Computed values

compound & symmetry & case & theory & remark & surface energy [J m-2] \\
\hline
tetragonal BaZn$_{2}$Si$_{2}$ & I4/mmm, no. 139 & (100)-oriented surface, 8.9 Å thick film & DFT-PBEsol & - & 0.90 \\
monoclinic CaAuGa & C2/m, no. 12 & (110)-oriented surface, 7.8 Å thick film & HSEsol & doubtful: it includes the strain energy of another functional's geometry & 1.30 \\
monoclinic LuTaO$_{4}$ & C2/m, no. 12 & (001)-oriented surface, 13.4 Å thick film & DFT-PBEsol & - & 1.21 \\
hexagonal YHg$_{3}$ & P6$_{3}$/mmc, no. 194 & (10$\bar{1}$0)-oriented surface, 11.3 Å thick film & DFT-HSE06 & doubtful: it includes the strain energy of another functional's geometry & 0.84 \\
hexagonal TaNbN$_{2}$ & P$\bar{6}$2m, no. 189 & (10$\bar{1}$0)-oriented surface, 14.6 Å thick film & DFT-r2SCAN & - & 3.33 \\
SrAl2As2 & P63/mmc & (11-20) surface, 6.0 Å film & DFT-PBEsol & - & 0.85 \\
tetragonal RhPt$_{3}$ & I4/mmm, no. 139 & (100)-oriented surface, 7.8 Å thick film & DFT-HSE06 & doubtful: it includes the strain energy of another functional's geometry & 2.10 \\
orthorhombic TaW$_{5}$Mo$_{6}$ & Immm, no. 71 & (001)-oriented surface, 13.4 Å thick film & DFT-HSE06 & doubtful: it includes the strain energy of another functional's geometry & 3.52 \\
cubic AuAgSb & F$\bar{4}$3m, no. 216 & (110)-oriented surface, 9.1 Å thick film & DFT-HSE06 & doubtful: it includes the strain energy of another functional's geometry & 0.51 \\
orthorhombic Sn$_{2}$STe & Pmc2$_{1}$, no. 26 & (010)-oriented surface, 13.8 Å thick film & PET-OMAD-S (machine-learned potential) & doubtful: the cells may differ in a second way, such as a distortion that only some of them made, so their differences needn't come from the stated change & 0.30 \\
tetragonal KGaPo$_{2}$ & I4/mcm, no. 140 & (101)-oriented surface, 8.2 Å thick film & DFT-HSE06 & - & 0.24 \\
tetragonal Ba$_{7}$GaBi$_{2}$O$_{2}$ & I4/mmm, no. 139 & (100)-oriented surface, 7.9 Å thick film & DFT-r2SCAN & - & 0.55 \\